Q: What does B3LYP-D4/C-PCM give for the second intermediate in the aqueous cleavage of the Si-As bond of Si(OH)3-AsH2 (a cluster model of arsenic-doped silicon) by water (3 further explicit waters, in pure water, associative path; at this point: with the bond broken and a new group on the center)?
A: The Si-As distance (bond to the leaving group) is 4.014 Å.

Q: What does B3LYP-D4/C-PCM give for the intermediate in the aqueous cleavage of the Si-As bond of SiH2(OH)-AsH2 (a cluster model of arsenic-doped silicon) by water (3 further explicit waters, in pure water, direct path with no adduct; at this point: with the bond broken and a new group on the center)?
A: The Si-As distance (bond to the leaving group) is 4.341 Å.

Q: What does B3LYP-D4/C-PCM give for the intermediate in the aqueous cleavage of the Si-As bond of SiH2(OH)-AsH2 (a cluster model of arsenic-doped silicon) by HF (3 further explicit waters, etchant at 1 mol/L, associative path; at this point: adduct)?
A: The Si-As distance (bond to the leaving group) is 2.531 Å, the Si-F distance (new bond) is 1.772 Å and the angle between the new bond and the bond to the leaving group is 180 degrees.

Q: What does B3LYP-D4/C-PCM give for the intermediate in the aqueous oxidation of the Si-As bond of SiH2(OH)-AsH2 (a cluster model of arsenic-doped silicon) by HO2⁻ (3 further explicit waters, etchant at 1 mol/L, multistep oxidation; at this point: adduct)?
A: The Si-As distance (bond to the leaving group) is 2.566 Å.

Q: What does B3LYP-D4/C-PCM give for the first intermediate in the aqueous oxidation of the Si-As bond of Si(OH)3-AsH2 (a cluster model of arsenic-doped silicon) by peracetic acid (3 further explicit waters, etchant at 1 mol/L, multistep oxidation; at this point: with the bond whole after the oxidant has split)?
A: The Si-As distance (bond to the leaving group) is 2.431 Å.